Sc6GeTe5 (space group C2/m), (010) face, thickness t = 6.1 Å; HSEsol; theoretical band gap: 0.0 eV
YScGa (space group P4/nmm), (100) surface, 8.5 Å film; hybrid DFT (HSE06); theoretical band gap: 0.0 eV